With DFT (PBEsol), we obtain for w-BN (space group P63mc) (+0.75% shear strain between [11-20] and [0001]) an average nearest-neighbor distance of 1.557 Å, a shortest B–neighbor distance in the first coordination shell of 1.557 Å and a longest center-to-vertex distance in the B coordination polyhedron of 1.575 Å.
With DFT (PBEsol), we obtain for SrSe (space group Fm-3m) (on the lattice of SrS) an average nearest-neighbor distance of 2.984 Å and a mean bond length between the Se site and its 6 nearest neighbours of 2.984 Å.
Calculations on N4 W3 Zr1 (space group Pm-3m) (lattice parameters set to ZrTi3N4 values) with DFT (PBEsol) yield an average nearest-neighbor distance of 2.157 Å and a mean bond length between the W site and its 6 nearest neighbours of 2.157 Å.
Calculations on Au1 Cu1 (space group P4/mmm) (lattice parameters set to NiCu values) with DFT (PBEsol) yield an average nearest-neighbor distance of 2.465 Å and a mean bond length between the Au site and its 12 nearest neighbours of 2.479 Å.